Simulation summary

Formula, System, Method, Remark, Host-band free-carrier density normalised to the dopant density
α-Ga2O3 (R-3c) doped with W on 6.25% of the Ga sites (2.6×10²¹ cm⁻³), "periodic dopants in charge state q = 0, undoped lattice parameters from r2SCAN, w/o SOC", HSE06 on r2SCAN geometries, not checked against measurements; one dopant per cell can't show mixed charge states, 0.00
bromine-doped 2H-MoTe2 (P63/mmc) at a doping concentration of 1.6×10²¹ cm⁻³ (6.25% of Te sites), "layered bulk, q = 0 dopants in a periodic supercell, cell fixed at the host r2SCAN+rVV10 lattice, dopant site m, spin-orbit coupling not included", LAK on r2SCAN+rVV10 geometries, "not checked against measurements; another form is close in energy, and other methods may prefer it; one dopant per cell can't show mixed charge states", 0.00